First-principles data

The band of the antisymmetric Zn-F stretch of F bonded to two Zn (mixed with the skeletal bend at Zn bonded to two F and two O; skeletal bend at Zn bonded to four F and O; the higher in wavenumber of 2 such; 8 modes per cell) on fluorinated wurtzite ZnO(10-10), with 11.9 F per nm² (1.3 nm² cell) was studied in r2SCAN+rVV10 (remark: not checked against measurements), where its infrared intensity (per cell, field normal to the surface) equals 3.2 km/mol.
Within DFT-PBEsol, the band of the rock of NH2 bonded to Mo (one mode per cell) at the reacting site after the step O-MoCl4* + NH3 → O-MoCl3(NH2)* + HCl (earlier: MoCl5 binds at O-H and loses Cl as HCl) on Q³ α-cristobalite SiO2(101) surface (4.9 SiOH nm⁻²) (1.6 nm² surface cell) (remark: not checked against measurements; the product may have lower forms) is found to have an infrared intensity (per cell, field normal to the surface) of 0.4 km/mol.
Within DFT-PBEsol, the band of the rock of CH3 bonded to N (mixed with the antisymmetric deformation of CH3 bonded to N; the highest in wavenumber of 3 such; one mode per cell) at the reacting site after the step O-H* + SiMe2(NMe2)2 → O-SiMe2(NMe2)* + HNMe2 on hydroxylated α-Al2O3(0001), with 15.3 bridging OH per nm² (1.4 nm² cell) (remark: not checked against measurements; the product may have lower forms) is found to have an infrared intensity (per cell, field normal to the surface) of 5.1 km/mol.
The band of the wag of NH2 bonded to Ga (mixed with the torsion of NH3 bonded to Ga; the 2nd highest in wavenumber of 3 such; 3 modes per cell) on GaN(0001), with NH2 on three in four of the top Ga atoms and NH3 on the rest (1.0 nm² cell) was studied in r2SCAN+rVV10 (remark: not checked against measurements; the slab has an unscreened polarization field), where its infrared intensity (per cell, field normal to the surface) equals 6.0 km/mol.
The band of the Si-H stretch of SiH bonded to three Si (2 modes per cell) at the reacting site before the step PH3(g) → PH2* + H* (at two bonded surface atoms (bare Si and bare Si)) on Si(110) slab with H atoms on the remaining surface sites (1.3 nm² surface cell) was studied in rev-vdW-DF2 (remark: not checked against measurements), where its infrared intensity (per cell, field normal to the surface) equals 20 km/mol.
The band of the bend of AsH bonded to Al and C (the higher in wavenumber of 2 such; one mode per cell) at the reacting site after the step AsH2C(CH3)3(g) → AsHC(CH3)3* + H* (at two bonded surface atoms (bare Al and bare As)) on clean AlAs(110) (1.4 nm² cell) was studied in r2SCAN+rVV10 (remark: not checked against measurements; the product may have lower forms), where its infrared intensity (per cell, field normal to the surface) equals 4.8 km/mol.
The band of the symmetric Hf-Cl stretch of Cl bonded to Hf (one mode per cell) at the reacting site after the step Ge-H* + HfCl4 → Ge-HfCl3* + HCl on hydrogen-terminated germanium (100)-(2×1) with one hydrogen atom at each end of every dimer (1.3 nm² surface cell) was studied in rev-vdW-DF2 (remark: not checked against measurements; the product may have lower forms), where its infrared intensity (per cell, field normal to the surface) equals 13 km/mol.
Within DFT-PBEsol, the band of the O-H stretch of hydrogen-bonded OH bonded to two Hf and Mo (one mode per cell) at the reacting site after the step Mo(CO)6 → Mo(CO)5* + CO on (-111) facet of monoclinic HfO2 hydroxylated to 2.3 terminal and 2.3 bridging OH sites per nm² (1.3 nm² surface cell) (remark: not checked against measurements; the product may have lower forms; rough, from few k-points) is found to have an infrared intensity (per cell, summed over both in-plane directions) of 3300 km/mol.
Within DFT-PBEsol, the band of the bend of OH bonded to two La (the higher in wavenumber of 2 such; one mode per cell) on hydroxylated hexagonal La2O3(0001), with 10.0 OH per nm² (1.2 nm² cell) (remark: not checked against measurements; one of several forms of this termination; rough, from few k-points) is found to have an infrared intensity (per cell, summed over both in-plane directions) of 220 km/mol.
Within r2SCAN+rVV10, the band of the twist of CH2 bonded to C and Si (mixed with the rock of CH3 bonded to C; the higher in wavenumber of 2 such; one mode per cell) at the reacting site after the step N-H* + Si(nPr)Cl3 → N-Si(nPr)Cl2* + HCl on β-Si3N4(0001) with 6.0 NH2 and 6.0 NH per nm² (1.5 nm² cell) (remark: not checked against measurements; the product may have lower forms) is found to have an infrared intensity (per cell, field normal to the surface) of 2.2 km/mol.
Within rev-vdW-DF2, the band of the Ru-Mo stretch of Mo bonded to five F and three Ru (mixed with the skeletal bend at Mo bonded to five F and three Ru; motion of the slab's own bonds; one mode per cell) at the reacting site after the step MoF6 → MoF5* + F* on clean Ru(0001) (1.0 nm² surface cell) (remark: not checked against measurements; the product may have lower forms) is found to have an infrared intensity (per cell, field normal to the surface) of 7.0 km/mol.
The band of the antisymmetric deformation of SiH3 bonded to Si (4 modes per cell) at the reacting site after the step Si2H6(g) → SiH3* + SiH3* (at the two atoms of one dimer (bare Si and bare Si)) on Si0.25Ge0.75(001) slab with 2×1 reconstruction and H passivation of the remaining surface sites (2.5 nm² surface cell) was studied in rev-vdW-DF2 (remark: not checked against measurements; the product may have lower forms), where its infrared intensity (per cell, field normal to the surface) equals 5.6 km/mol.
Within DFT-PBEsol, the band of the Si-O stretch of OH bonded to Si (mixed with the motion of the slab's own bonds; the lower in wavenumber of 2 such; 11 modes per cell) on 4H-SiC(0001), with one OH on each top Si atom (1.0 nm² cell) (remark: not checked against measurements; an idealized termination) is found to have an infrared intensity (per cell, field normal to the surface) of 0.0 km/mol.